- AgCaSr₄ [C2/c]: r2SCAN meta-GGA electrons per atom (filled shells, Ag 4d) 9.9, band centre from the Fermi level (filled shells, Ag 4d) -5.01 eV
- F₄GeTl₂ [Fmm2]: r2SCAN meta-GGA electron density of states mass 1.0 m_e, effective density of conduction states at 300 K 2.5e+19 per cm³, distance to the next conduction band 0.38 eV, hole mass 2.7 m_e, hole density of states mass 5.7 m_e, effective density of valence states at 300 K 3.4e+20 per cm³
- Cu₂Fe₂P₄Zr₃ [P-3m1]: r2SCAN meta-GGA resistivity times mean free path along worst axis 36.3 ×10⁻¹⁶ Ω m²
- AgGaHg₂Te₄ [I-42m]: r²SCAN+rVV10 shifted to the HSE06 gap calculated onset above band gap 0.06 eV, onset of direct absorption at 10 per μm 1.90 eV, direct absorption at 589 nm 17 per μm, efficiency of an ideal solar cell 0.5 μm thick by direct absorption 18.7 %
- Ir₆MgTa₅ [Immm]: r2SCAN meta-GGA electrons per atom (filled shells, Ta 5d) 3.9, band centre from the Fermi level (filled shells, Ta 5d) -3.34 eV, electrons per atom (filled shells, Ir 5d) 8.0, band centre from the Fermi level (filled shells, Ir 5d) -3.67 eV
- Nb₅Sb₂V [P-4m2]: r2SCAN meta-GGA magnetic moment 0.00 μB/atom
- AmKO₄P [Pnma]: r2SCAN meta-GGA energy above hull 31 meV/atom, cohesive energy 5.29 eV/atom, density 6.28 g/cm³, formation energy with spin-orbit coupling -2.701 eV/atom
- ordered InI₀.₇₅Cl₀.₂₅ [Cmmm]: r²SCAN+rVV10 electron effective mass 0.30 m_e